First-principles data

| Formula | Case | Theory | Remark | Result |
|---|---|---|---|---|
| a 5-layer stack of WS2 in AbA CaC AbA BcB CaC stacking | sites lettered from the bottom, anions in capitals | r2SCAN+rVV10 | not checked against measurements | conduction band minimum relative to the vacuum above (at 0.53 of the way from Γ to K) -4.174 eV; share of the conduction band minimum on layer 1 from the bottom 14 %; share of the conduction band minimum on layer 2 from the bottom 42 %; share of the conduction band minimum on layer 3 from the bottom 30 %; share of the conduction band minimum on layer 4 from the bottom 11 %; share of the conduction band minimum on layer 5 from the bottom 2 % |
| 5-layer stack of WSe2 in AbA BcB CaC AbA CaC stacking | registry given bottom first, anions in caps | HSE06 on r2SCAN+rVV10 geometries | not checked against measurements | conduction band minimum relative to the vacuum above (at 0.56 of the way from Γ to K) -3.610 eV; share of the conduction band minimum on layer 1 from the bottom 22 %; share of the conduction band minimum on layer 2 from the bottom 37 %; share of the conduction band minimum on layer 3 from the bottom 27 %; share of the conduction band minimum on layer 4 from the bottom 11 %; share of the conduction band minimum on layer 5 from the bottom 4 % |
| 5-layer stack of BN in Ab Bc Ab Ba Ab stacking | registry given bottom first, anions in caps | HSE06 on r2SCAN+rVV10 geometries | not checked against measurements | conduction band minimum relative to the vacuum above (at M) -1.001 eV; share of the conduction band minimum on layer 1 from the bottom 2 %; share of the conduction band minimum on layer 2 from the bottom 23 %; share of the conduction band minimum on layer 3 from the bottom 33 %; share of the conduction band minimum on layer 4 from the bottom 32 %; share of the conduction band minimum on layer 5 from the bottom 10 % |
| 5-layer stack of MoS2 in AbA BcB CaC AcA CaC stacking | registry given bottom first, anions in caps | HSE06 on r2SCAN+rVV10 geometries | not checked against measurements | conduction band minimum relative to the vacuum above (at K) -4.317 eV; share of the conduction band minimum on layer 1 from the bottom 100 %; share of the conduction band minimum on layer 2 from the bottom 0.00 %; share of the conduction band minimum on layer 3 from the bottom 0.00 %; share of the conduction band minimum on layer 4 from the bottom 0.00 %; share of the conduction band minimum on layer 5 from the bottom 0.00 % |